Simulation summary

Formula, Space group, System, Functional, Result
CrB-type CaSi, Cmcm, "(001) surface, ending in CaSi over CaSi", r2SCAN, vertical relaxation of surface calcium (negative towards the centre of the slab) 0.24 Å; vertical relaxation of surface silicon (negative towards the centre of the slab) 0.07 Å
pyrite-type MgTe₂, Pa3̄, "(210) face, terminated by half a plane of Mg, with Te beneath", r2SCAN+rVV10, vertical relaxation of surface magnesium (negative towards the centre of the slab) -1.28 Å
ZnNi₂Ge, Fm3̄m, "(111) face, terminated by half a plane of Zn, with Ni beneath", r2SCAN, vertical relaxation of surface zinc (negative towards the centre of the slab) -0.13 Å
Ba3Au4Ga4, Immm, "(010) surface, ending in Ba3Au4Ga4 over Ba3Au4Ga4", r2SCAN, vertical relaxation of surface barium (negative towards the centre of the slab) 0.02 Å; vertical relaxation of surface gallium (negative towards the centre of the slab) 0.02 Å
Bi₂Sr₂O₅, P2₁/m, "(001) face, Bi-terminated, with 2 O beneath", r2SCAN, vertical relaxation of surface bismuth (negative towards the centre of the slab) 0.01 Å
Y₂Ba₂O₅, C2/m, "(010) face, Y2Ba2O5-terminated, with Y2Ba2O5 beneath", r2SCAN, vertical relaxation of surface barium (negative towards the centre of the slab) 0.07 Å; vertical relaxation of surface yttrium (negative towards the centre of the slab) -0.18 Å
InPt₂Pu₂, P4/mbm, "(201) face, Pt-terminated, with Pu beneath", r2SCAN, vertical relaxation of surface platinum (negative towards the centre of the slab) -0.28 Å
SrSmCuS3, Pnma, "(001) surface, ending in half a plane of Sr over S", r2SCAN, vertical relaxation of surface strontium (negative towards the centre of the slab) -0.53 Å
ScSe₂, C2/m, "(001) face, Se-terminated, with ScSe beneath", r2SCAN, vertical relaxation of surface selenium (negative towards the centre of the slab) 0.00 Å
Ta₂SrBaO₇, Immm, "(001) face, Ba-terminated, with 2 O beneath", r2SCAN, vertical relaxation of surface barium (negative towards the centre of the slab) -0.54 Å
AgAsSeS, Pm, "(010) face, terminated by half a plane of AgSe, with AsS beneath", r2SCAN, vertical relaxation of surface silver (negative towards the centre of the slab) -1.12 Å; vertical relaxation of surface selenium (negative towards the centre of the slab) -0.09 Å
MgCu2-type Al₂Sr, -, "(100) face, terminated by half a plane of Al, with Sr beneath", r2SCAN, vertical relaxation of surface aluminum (negative towards the centre of the slab) -0.36 Å
Ba₅As₃, P6₃/mcm, "(0001) face, terminated by half a plane of Ba, with Ba₃As₃ beneath", r2SCAN+rVV10, vertical relaxation of surface barium (negative towards the centre of the slab) -0.16 Å
MoLi₂O₄, R3̄, "(112̄0) face, O-terminated, with 2 O beneath", r2SCAN, vertical relaxation of surface oxygen (negative towards the centre of the slab) -0.13 Å
Rh₂BaSi₉, C2/c, "(001) face, Si-terminated, with 2 Si beneath", r2SCAN, vertical relaxation of surface silicon (negative towards the centre of the slab) -0.13 Å
Ca2YSbO6, R-3, "(11-20) surface, ending in O over O and O", r2SCAN, vertical relaxation of surface oxygen (negative towards the centre of the slab) -0.45 Å
SrNi2Sb2, I4/mmm, "(101) surface, ending in half a plane of Sr over Ni", r2SCAN, vertical relaxation of surface strontium (negative towards the centre of the slab) -0.29 Å
CoNbP, Pnma, "(001) face, Nb-terminated, with P beneath", r2SCAN, vertical relaxation of surface niobium (negative towards the centre of the slab) -0.12 Å
BaVO₆P, P2₁/c, "(001) face, O-terminated, with BaV beneath", r2SCAN, vertical relaxation of surface oxygen (negative towards the centre of the slab) 0.59 Å
Pt₂LaBa₃O₉, C2/c, "(001) face, terminated by half a plane of BaO, with O beneath", r2SCAN, vertical relaxation of surface barium (negative towards the centre of the slab) 0.12 Å; vertical relaxation of surface oxygen (negative towards the centre of the slab) 0.19 Å
NaCl-type LaP, -, "(110) face, terminated by half a plane of LaP, with LaP beneath", r2SCAN+rVV10, vertical relaxation of surface lanthanum (negative towards the centre of the slab) -0.22 Å; vertical relaxation of surface phosphorus (negative towards the centre of the slab) -0.18 Å
PdK₂S₂, Immm, "(011) face, K-terminated, with S beneath", r2SCAN, vertical relaxation of surface potassium (negative towards the centre of the slab) -0.14 Å
Al₂Pt₂Sr, I4/mmm, "(101) face, terminated by half a plane of Sr, with Al beneath", r2SCAN, vertical relaxation of surface strontium (negative towards the centre of the slab) -0.14 Å
AlN, -, "(112̄0) face, AlN-terminated, with AlN beneath", r2SCAN, vertical relaxation of surface aluminum (negative towards the centre of the slab) -0.19 Å; vertical relaxation of surface nitrogen (negative towards the centre of the slab) -0.02 Å